Formula & Case & Theory & Shortest distance from the molecule's C to the surface's Mo [Å] & Shortest distance from the molecule's Mo to the surface's Mo [Å] & Height of the precursor's Mo above the undisturbed layer's top heavy atom [Å] & Net Bader charge of the adsorbed molecule [e] \\
\hline
clean molybdenum (110) surface & Mo(C6H6)2 adsorbed on a full inhibitor layer of (dimethylamino)trimethylsilane (bound by SiMe3(NMe2) → SiC5H14N* + ½ H2; 2.0 per nm²), less one molecule per cell,, surface cell area 1.54 nm² & r²SCAN+rVV10 & 2.21 & 2.58 & -2.7 & -1.19 \\